r2SCAN run on CsRbSrS2O8 (space group R3m), on the lattice of CsRbSrSe2O8 finished: mean distance to the nearest neighbour = 1.778 Å, mean distance from the S site to its 4 nearest neighbours = 1.488 Å
r2SCAN run on rutile VO2 (space group P42/mnm), on the lattice of CrO2 finished: mean distance to the nearest neighbour = 1.888 Å, mean distance from the V site to its 6 nearest neighbours = 1.903 Å
r2SCAN run on Cd5AuAg2 (space group Immm) (remark: doubtful: two programs disagree under PBEsol) finished: mean distance to the nearest neighbour = 2.960 Å, mean distance from Au to its 12 nearest neighbours = 3.014 Å
r2SCAN run on Sc2PSe (space group P4/mmm), on the lattice of Sc2AsSe finished: mean distance to the nearest neighbour = 2.729 Å, mean distance from the P site to its 6 nearest neighbours = 2.732 Å
r2SCAN run on Cs2HfBr5I (space group I4mm), +2% uniaxial strain along [110], other dimensions held finished: mean distance to the nearest neighbour = 2.940 Å, shortest distance from Hf to its first shell of neighbours = 2.609 Å, longest distance from Hf to its first shell of neighbours = 2.878 Å
r2SCAN run on Sr2PtSe (space group R-3m), on the lattice of Ba2PtSe finished: mean distance to the nearest neighbour = 3.257 Å, mean distance from the Sr site to its 6 nearest neighbours = 3.262 Å
r2SCAN run on TiRh4 (space group I4/mmm), on the lattice of CrRh4 finished: mean distance to the nearest neighbour = 2.631 Å, mean distance from the Ti site to its 12 nearest neighbours = 2.647 Å
PBEsol run on CsPbCl3 (caesium lead chloride) (space group Pm-3m), on the lattice of CsYbCl3 (remark: doubtful) finished: mean distance to the nearest neighbour = 2.865 Å, mean distance from the Pb site to its 6 nearest neighbours = 2.646 Å
HSE06 run on Al5P2AsBi2 (space group I-4m2), on the lattice of Al5P2AsSb2 finished: mean distance to the nearest neighbour = 2.482 Å, mean distance from the Bi site to its 4 nearest neighbours = 2.645 Å
HSE06 run on CaMnSi2O6 (space group R-3), -3% uniaxial strain along [11-20], other dimensions held finished: mean distance to the nearest neighbour = 1.701 Å, shortest distance from Ca to its first shell of neighbours = 2.311 Å, longest distance from Ca to its first shell of neighbours = 2.348 Å
HSE06 run on Ca2BiBr (space group R-3m), +2% uniaxial strain along [0001], other dimensions held finished: mean distance to the nearest neighbour = 3.188 Å, shortest distance from Bi to its first shell of neighbours = 3.127 Å, longest distance from Bi to its first shell of neighbours = 3.127 Å
r2SCAN run on PbSiO4 (space group C2221), on the lattice of SnSiO4 finished: mean distance to the nearest neighbour = 1.704 Å, mean distance from the Pb site to its 4 nearest neighbours = 2.059 Å
r2SCAN run on Ge3TiO8 (space group Pmmm), on the lattice of Ge3SiO8 finished: mean distance to the nearest neighbour = 1.849 Å, mean distance from the Ti site to its 6 nearest neighbours = 1.891 Å
r2SCAN run on full-Heusler MnCo2Al, +2.4% biaxial strain in the (111) plane, other dimensions held finished: mean distance to the nearest neighbour = 2.451 Å, shortest distance from Al to its first shell of neighbours = 2.451 Å, longest distance from Al to its first shell of neighbours = 2.504 Å
r2SCAN run on scheelite-type yttrium vanadate (space group I4_1/a), +2% uniaxial strain along [001], other dimensions held finished: mean distance to the nearest neighbour = 1.830 Å, shortest distance from V to its first shell of neighbours = 1.725 Å, longest distance from V to its first shell of neighbours = 1.725 Å
r2SCAN run on MgAuSn (space group F-43m), on the lattice of MgCuSn finished: mean distance to the nearest neighbour = 2.676 Å, mean distance from the Au site to its 8 nearest neighbours = 2.676 Å
r2SCAN run on Zn2SnSiO6 (space group R3), +3.6% biaxial strain in the (11-20) plane, other dimensions held finished: mean distance to the nearest neighbour = 1.895 Å, shortest distance from O to its first shell of neighbours = 1.806 Å, longest distance from O to its first shell of neighbours = 2.085 Å
r2SCAN run on Ga2AlPSb2 (space group P3m1), +1.5% uniaxial strain along [1-100], other dimensions held finished: mean distance to the nearest neighbour = 2.518 Å, shortest distance from P to its first shell of neighbours = 2.364 Å, longest distance from P to its first shell of neighbours = 2.549 Å
r2SCAN run on NaLuO2 (space group P6_3/mmc), +2% uniaxial strain along [1-100], other dimensions held finished: mean distance to the nearest neighbour = 2.309 Å, shortest distance from O to its first shell of neighbours = 2.240 Å, longest distance from O to its first shell of neighbours = 2.568 Å
r2SCAN run on AgAlS2 (silver thioaluminate) (space group P3m1), +3% biaxial strain in the (0001) plane, other dimensions held finished: mean distance to the nearest neighbour = 2.454 Å, shortest distance from Ag to its first shell of neighbours = 2.457 Å, longest distance from Ag to its first shell of neighbours = 2.747 Å
HSE06 run on KRhS2 (space group R-3m), on the lattice of AgRhS2 finished: mean distance to the nearest neighbour = 2.347 Å, mean distance from the K site to its 2 nearest neighbours = 2.533 Å
r2SCAN run on BaAl2As2 (space group R-3m), on the lattice of BaGa2As2 finished: mean distance to the nearest neighbour = 2.684 Å, mean distance from the Al site to its 4 nearest neighbours = 2.550 Å
HSE06 run on Sr3NF3 (space group P21/m), on the lattice of Ba3NF3 finished: mean distance to the nearest neighbour = 2.495 Å, mean distance from the Sr site to its first shell of neighbours = 2.734 Å
r2SCAN run on AcHgO6I (space group P312), +3% biaxial strain in the (0001) plane, other dimensions held finished: mean distance to the nearest neighbour = 2.040 Å, shortest distance from Hg to its first shell of neighbours = 2.407 Å, longest distance from Hg to its first shell of neighbours = 2.407 Å
HSE06 run on wurtzite SiGe (space group P63mc), +2.4% shear strain between [11-20] and [0001] finished: mean distance to the nearest neighbour = 2.393 Å, shortest distance from Si to its first shell of neighbours = 2.393 Å, longest distance from Si to its first shell of neighbours = 2.416 Å
r2SCAN run on MgHg3SeTe2S (space group Pm), on the lattice of MgCd3SeTe2S finished: mean distance to the nearest neighbour = 2.628 Å, mean distance from the Hg site to its 4 nearest neighbours = 2.722 Å
r2SCAN run on TaSi (space group P-6m2), on the lattice of TaAs finished: mean distance to the nearest neighbour = 2.619 Å, mean distance from the Si site to its 6 nearest neighbours = 2.619 Å
r2SCAN run on Cr5S4 (space group I4/m), on the lattice of V5S4 (remark: doubtful) finished: mean distance to the nearest neighbour = 2.342 Å, mean distance from the Cr site to its first shell of neighbours = 2.465 Å
r2SCAN run on rock salt burnt lime, +1.6% uniaxial strain along [110], other dimensions held finished: mean distance to the nearest neighbour = 2.397 Å, shortest distance from Ca to its first shell of neighbours = 2.397 Å, longest distance from Ca to its first shell of neighbours = 2.417 Å
r2SCAN run on Ba2LiO2Br (space group R-3m), on the lattice of Sr2LiO2Br finished: mean distance to the nearest neighbour = 2.205 Å, mean distance from the Ba site to its 3 nearest neighbours = 2.445 Å
r2SCAN run on Al3NP2 (space group P-4m2), +3% uniaxial strain along [001], other dimensions held finished: mean distance to the nearest neighbour = 2.185 Å, shortest distance from N to its first shell of neighbours = 2.037 Å, longest distance from N to its first shell of neighbours = 2.041 Å
HSE06 run on Ba2OsBiO6 (space group R-3), +1.5% uniaxial strain along [1-100], other dimensions held (remark: not the ground state) finished: mean distance to the nearest neighbour = 2.166 Å, shortest distance from Ba to its first shell of neighbours = 2.774 Å, longest distance from Ba to its first shell of neighbours = 3.138 Å